{"compound": "Ba3MoO6", "space_group": "P4/m", "system": "no spin", "method": "r2SCANh", "formation enthalpy [eV atom⁻¹]": -2.77}
{"compound": "Fe4CoAs4", "space_group": "I4/m", "method": "DFT-r2SCAN", "average volume per atom [Å³/atom]": 15.6}
{"compound": "PdSi9", "space_group": "P-3m1", "method": "DFT-r2SCAN", "K0 [GPa]": 102}
{"compound": "Ag3SnGe4P6", "space_group": "I-42m", "system": "(100) surface", "method": "DFT-r2SCAN", "remark": "may be polar", "γ_surf [J/m^2]": 0.86}
{"compound": "V5As4", "space_group": "I4/m", "method": "DFT-r2SCAN", "remark": "the magnetic order is undecided", "magnetic moment per atom [μB per atom]": 0.00}
{"compound": "Ba2BiNbO6 (11-20)", "space_group": "R-3", "method": "DFT-r2SCAN", "γ_surf [J/m^2]": 0.47}
{"compound": "Ba2VReO8", "space_group": "I-4", "method": "DFT-r2SCAN", "K0 [GPa]": 67}
{"compound": "B23C18N23", "space_group": "Cm", "method": "DFT-HSE06", "theoretical minimum direct band gap [eV]": 1.41}
{"compound": "AlSnTaO6", "space_group": "P42nm", "method": "DFT-r2SCAN", "density ρ [g/cm^3]": 7.18, "formation energy with respect to competing phases [meV per atom]": 37, "cohesive energy per atom [eV atom⁻¹]": 6.26}
{"compound": "Pb2Sc14N10S3", "space_group": "P-6m2", "method": "DFT-r2SCAN", "formation enthalpy [eV atom⁻¹]": -1.94}
{"compound": "Zn3Rh2GeO8", "space_group": "C2/m", "method": "DFT-HSE06", "theoretical minimum direct band gap [eV]": 2.79, "theoretical Eg^SOC [eV]": 2.81}
{"compound": "Nb2B (112)", "space_group": "I4/mcm", "method": "DFT-r2SCAN", "work function φ [eV]": 3.17}
{"compound": "Sr2Ti2As2OF2", "space_group": "I4/mmm", "method": "DFT-r2SCAN", "maximum local moment m_max [Bohr magnetons]": 0.46, "saturation magnetization [T]": 0.00, "energy of the lowest non-ferromagnetic order relative to the ferromagnetic state [meV per magnetic atom]": -25}
{"compound": "HgZnSn2P4", "space_group": "I-42m", "method": "DFT-HSE06", "theoretical minimum direct band gap [eV]": 0.77, "theoretical Eg^SOC [eV]": 0.74, "density ρ [g/cm^3]": 5.44, "formation energy with respect to competing phases [meV per atom]": 15}
{"compound": "PoTe2", "space_group": "P-3m1", "method": "r2SCAN+D4", "K0 [GPa]": 23}
{"compound": "CsTa8Si8N20", "space_group": "P-6m2", "method": "DFT-r2SCAN", "average surface energy γ_avg of the Wulff particle [J/m^2]": 0.60, "surface area fraction of the dominant form on the equilibrium crystal shape [%]": 81, "flatness of the equilibrium crystal habit": 7.94, "particle elongation (Gibbs–Wulff construction)": 1, "sphericity of the Wulff shape": 0.50, "formation energy of a 5 nm nanoparticle [eV atom⁻¹]": -1.145}